Simulation summary

Within r2SCAN meta-GGA, orthorhombic La-Au-Zn compound La$_{2}$Au$_{9}$Zn$_{3}$ (space group C222, No. 21) is found to have a mean Bader basin volume (La) of 19.9 Å³, a mean Bader basin volume (Au) of 21.3 Å³ and a mean Bader basin volume (Zn) of 12.9 Å³.
rhombohedral Nb-V-Ru compound Nb$_{2}$V$_{3}$Ru (space group R$\bar{3}$m, No. 166) was studied in r2SCAN meta-GGA, where its mean Bader basin volume (Nb) equals 16.2 Å³, its mean Bader basin volume (V) equals 12.6 Å³ and its mean Bader basin volume (Ru) equals 20.9 Å³.